First-principles data

Formula; Space group; Theory; Result
Sr2NiIr3Ge4; P-4m2; DFT (r2SCAN); "nearest-neighbour bond length d(Ir–Ge) 2.48 Å; nearest-neighbour bond length d(Ni–Ge) 2.48 Å; nearest-neighbour bond length d(Sr–Ir) 3.28 Å"
CrPd5Au6; Immm; DFT (r2SCAN); "nearest-neighbour bond length d(Pd–Au) 2.80 Å; nearest-neighbour bond length d(Cr–Pd) 2.82 Å"
CePaTi2O8; I-4; DFT (r2SCAN); "nearest-neighbour bond length d(Ti–O) 1.84 Å; nearest-neighbour bond length d(Pa–O) 2.27 Å; nearest-neighbour bond length d(Ce–O) 2.40 Å"
AgIn4Sn; Fddd; DFT (r2SCAN); "nearest-neighbour bond length d(Ag–In) 3.09 Å; nearest-neighbour bond length d(Ag–Sn) 3.09 Å"